Computed values

PBE run on ReMnHg2O6 (space group Fm-3m) (remark: not the ground state; doubtful: the cell and its end members may not have kept one structure) finished: excess enthalpy over a mechanical mixture of Pm-3m HgReO3 and Pm-3m HgMnO3 = -70.32 meV atom⁻¹